Simulation summary

DFT-PBEsol predicts that monoclinic Cd₆SSe₅ (C2/m) has an average Cd-site bond length (6 nearest neighbors) of 2.796 Å. DFT-r2SCAN gives monoclinic CsCdInBr₂Cl₄ (C2) an average Cd-site bond length (6 nearest neighbors) of 2.687 Å. DFT-r2SCAN gives monoclinic Cd₄SSe₂Te (C2/m) an average Cd-site bond length (6 nearest neighbors) of 2.875 Å. DFT-PBEsol gives monoclinic Cd₂Sn₂S₃Se (Cm) an average Cd-site bond length (6 nearest neighbors) of 2.922 Å. DFT-r2SCAN gives monoclinic Cd₅S₂SeTe₂ (C2/m) an average Cd-site bond length (6 nearest neighbors) of 2.892 Å. DFT-r2SCAN predicts that monoclinic PbCdSSe (C2/m) has an average Cd-site bond length (6 nearest neighbors) of 2.821 Å. DFT-PBEsol gives Cd2Sb2O7 (C2/m) an average Cd-site bond length (6 nearest neighbors) of 2.305 Å. DFT-r2SCAN gives monoclinic ordered Mg₀.₆Cd₀.₄O (C2/m) an average Cd-site bond length (6 nearest neighbors) of 2.305 Å. DFT-r2SCAN gives monoclinic ordered Mg₀.₈Cd₀.₂O (C2/m) an average Cd-site bond length (6 nearest neighbors) of 2.285 Å.